Simulation summary

Task: estimate the r2SCAN result for CZTS (Cu2ZnSnS4) (Aem2).
Answer: density of states within about 0.4 eV of the Fermi energy 0.210 states/eV per atom and energy relative to the I-4 ordering 85.19 meV atom⁻¹

Q: What does rev-vdW-DF2 give for Zr3S2Se2Te2 (P-3m1) (P-3m1 order with 17% unlike pairs)?
A: The density of states within about 0.4 eV of the Fermi energy is 0.294 states/eV per atom and the energy measured from that of the P3m1 ordering with an unlike-pair fraction of 33% is 1.807 meV atom⁻¹.

Q: What does TPSS give for TaNb3Co4P4 (tantalum niobium cobalt phosphide) (Pm)?
A: The density of states within about 0.4 eV of the Fermi energy is 0.696 states/eV per atom.

Q: What does LDA give for Mg2ZnAl (P21/m) (P21/m order with 100% unlike pairs)?
A: The density of states within about 0.4 eV of the Fermi energy is 0.328 states/eV per atom.

Q: What does LDA+U+SOC give for Cr2O (Pbcn)?
A: The density of states within about 0.4 eV of the Fermi energy is 0.962 states/eV per atom.

Q: What does r2SCAN give for TaV3Co4Ge4 (tantalum vanadium cobalt germanide) (Pm)?
A: The density of states within about 0.4 eV of the Fermi energy is 0.711 states/eV per atom.

Q: What does r2SCAN give for the Y-Zn-Pb compound YZnPb (P6_3/mmc) (-2.25% biaxial strain parallel to (11-20))?
A: The density of states within about 0.4 eV of the Fermi energy is 0.167 states/eV per atom, the strain energy is 9.921 meV atom⁻¹ and the average in-plane normal stress (+ tensile, − compressive) is -3.022 GPa.

Task: estimate the r2SCAN result for the Ni-Pd-Pt-Pb compound Ni3PdPt4Pb4 (I4mm) ((100) plane strained biaxially by +3%, remaining dimensions unchanged).
Answer: density of states within about 0.4 eV of the Fermi energy 0.864 states/eV per atom, strain energy 21.98 meV atom⁻¹ and average in-plane normal stress (+ tensile, − compressive) 5.905 GPa

Task: estimate the r2SCAN result for U3ReO12 (uranium rhenium oxide) (Im-3m) (+0.75% biaxial strain parallel to (110)) (remark: doubtful: the cells may be in different spin or electronic states, so their differences needn't come from the stated change).
Answer: density of states within about 0.4 eV of the Fermi energy 0.262 states/eV per atom, spin polarisation near the Fermi level 66.45 %, max. atomic spin moment ms 0.443 Bohr magnetons and strain energy -2.237 meV atom⁻¹

Task: estimate the r2SCAN result for WSnPt2S8 (tungsten tin platinum sulfide) (C2/m).
Answer: density of states within about 0.4 eV of the Fermi energy 0.337 states/eV per atom

Task: estimate the HSE06+D3(BJ) result for Hf1 Se2 Sn1 Te2 (P3m1) (at 6 GPa).
Answer: density of states within about 0.4 eV of the Fermi energy 0.178 states/eV per atom

Task: estimate the mBEEF result for Ca2HfBiO6 (calcium hafnium bismuth oxide) (P2_1/c).
Answer: density of states within about 0.4 eV of the Fermi energy 0.218 states/eV per atom